Nb1 O4 V1 (space group No. 119), -0.5% (100) biaxial strain by DFT-LDA -> cell volume per atom 11.6 Å³/atom
Bi1 Fe2 Na3 O6 (space group No. 12) by PBE+U -> cell volume per atom 12.5 Å³/atom
Ge2Bi2Te5 (space group Cm), -1% biaxial strain in the (010) plane by DFT (PBEsol) -> cell volume per atom 30.7 Å³/atom
Ba2 O6 Sn1 Zr1 (space group No. 123), under 6 GPa pressure by DFT (PBE) -> cell volume per atom 14.4 Å³/atom
As2 Ga3 Sb1 (space group No. 44), +1.5% (001) biaxial strain by PET-OMat-S (machine-learned potential) -> cell volume per atom 26.2 Å³/atom
Al1 In1 Pt1 (space group No. 216) by PET-OMAD-S (machine-learned potential) -> cell volume per atom 19.5 Å³/atom
Y2CoAgBi2 (space group R3m), -1% biaxial strain in the (0001) plane by DFT (PBEsol) -> cell volume per atom 23.3 Å³/atom
C4 V1 Zr3 (space group No. 221), -2% (110) biaxial strain by DFT-LDA -> cell volume per atom 11.2 Å³/atom
Au1 Sb1 Sn8 (space group No. 21), under 2 GPa pressure by DFT (PBE) -> cell volume per atom 27.2 Å³/atom
C2 Mo1 V1 (space group No. 164) by DFT (PBEsol) -> cell volume per atom 9.7 Å³/atom
Na2 Nb1 O6 Ta1 (space group No. 146) by SevenNet-0 (machine-learned potential) -> cell volume per atom 12.4 Å³/atom
S4 Se4 Sn3 Ti1 (space group No. 12), +2% (010) biaxial strain by SevenNet-l3i5 (machine-learned potential) -> cell volume per atom 26.1 Å³/atom
Mo1 P3 Ta1 W1 (space group No. 156) by revTPSS -> cell volume per atom 14.6 Å³/atom
Co3 Pt1 Si4 Tm2 (space group No. 115) by DFT (PBE) -> cell volume per atom 15.0 Å³/atom
ordered Cd₀.₅Zn₀.₅S (space group No. 156) by DFT (PBEsol) -> cell volume per atom 22.0 Å³/atom
In1 O6 Sc3 (space group No. 146) by MACE-MPA-0 (machine-learned potential) -> cell volume per atom 12.3 Å³/atom